Computed values

## Na substituting for Pb at the head-to-tail 90° (101) domain wall in tetragonal PbTiO3, DW area 89 Å² per defect, defect charge state -1, frac. coords. (0, 0, 0) in the nonpolar parent cell
r2SCAN+rVV10 results
shortest bond of Na (at its best place at the wall): 2.48 Å
Bader charge of Na (at its best place at the wall): 0.90 e
shortest bond of Na (in its preferred domain): 2.48 Å
Bader charge of Na (in its preferred domain): 0.90 e